Simulation summary

Compound & Case & Theory & Remark & Electronic density of states near the Fermi level (within about 0.2 eV) [states/eV per atom] \\
\hline
Pd$_2$Te$_3$ & (10$\bar{1}$0)-oriented film, around 11 Å in thickness & GGA-PBEsol & doubtful & 0.344 \\